DFT results

According to DFT-r2SCAN, Ge on Si's site next to interstitial H in 4H-SiC in P63mc (4H polytype, charge +1, Cs symmetry, local vibrational mode: the highest of 2, mainly a stretch of C-H) has a change in harmonic wavenumber upon deuteration at the defect's H site of -724.7 1/cm, a harmonic isotopic frequency ratio ω_H/ωD (D substituted for the H atom of the defect) of 1.359 and a change in harmonic vibrational frequency when carbon-13 replaces one carbon-12 atom 1.11 Å from the defect's hydrogen of -8.2 1/cm.
At the DFT-r2SCAN level, an O atom (bonded to 3 In and 1 Zn; 3.44 Å from the defect) at an O vacancy holding one H (charge -1; as H on metal; the missing O was bonded to 3 In and 1 Zn; nearest metals In at 1.7 Å, Zn at 2.0 Å, Zn at 2.2 Å, Zn at 2.7 Å and Zn at 3.0 Å) in amorphous indium-zinc oxide (1:3 In:Zn) (remark: such values missed their lab check; a learned potential made the glass; it may ionize in a larger cell; metals trap two of the electrons, and in HSE06 such forms are almost never as stable as charge +1) shows an electric quadrupole coupling constant C_Q of the O-17 nucleus of -1.86 MHz and a quadrupolar asymmetry of 0.28.
According to DFT-r2SCAN, O trapped at a vacancy of Au in AuAl2 in Fm-3m (O next to 3 Al) (remark: not checked against measurements) has a vacancy trapping energy of interstitial oxygen neglecting zero-point energy (positive when trapping is favorable) of 2.02 eV and an interstitial O–vacancy binding energy including zero-point energy (positive = attractive) of 2.02 eV.
At the optB88-vdW//rev-vdW-DF2 level, N atom adsorbed on IrSi(011), Si-terminated, in the setting with b < a < c (remark: the same calculation in rev-vdW-DF2 missed its lab check) shows an E_f (vs. NH3(g), H2(g)) of 1.48 eV.
At the optB88-vdW//rev-vdW-DF2 level, the H-transfer step from adsorbed CH3N(CH2)CH3 to the Co(0001) surface, CH3N(CH2)CH3* → CH3N(CH)CH3* + H* (remark: the same calculation in rev-vdW-DF2 missed its lab check) shows an activation energy (Ea) relative to the adsorbed reactant state of 0.61 eV.
At the PBEsol ΔSCF on r2SCAN+rVV10 geometries level, a C atom (in C5O5W; bonded to O and W; one of 3 alike) of reacted W(CO)6 (split into C5O5W (on Cu) and CO (on Cu)) on Cu(111) (clean surface) (at a coverage of 1.14/nm²) (remark: its lab check passed, but had no case like this; other products may be lower) shows a C 1s core-level binding energy relative to EF (calibrated against one experimental peak) of 286.05 eV.
According to r2SCAN ΔSCF, an In atom (neighbours O at 2.08, 2.10, 2.21, 2.23, 2.29 and 2.63 Å; nearest metal Zn at 2.89 Å) in low-density non-crystalline InGaZnO4 (mass density 5.24 g/cm³) (defect-free, melt-quenched sample 1) (remark: not checked against measurements; a learned potential made the glass) has a ΔBE(In 3d) relative to the In mean in the defect-free film of 0.48 eV.
According to optB88-vdW//rev-vdW-DF2, *HCOOH → *HCOO + *H on Mo(110) predosed with chlorine to 5.3 atoms nm⁻² (1.12 nm² surface supercell) (remark: the same calculation in rev-vdW-DF2 missed its lab check on clean surfaces' barriers; the layer rearranges into a higher form than its reference, and a lower one may exist; the barrier may be too high, as the path starts above the reactants' lowest state) has an activation energy (Ea) relative to the adsorbed reactant state of 0.56 eV and a reverse activation energy relative to the separately adsorbed products of 1.85 eV.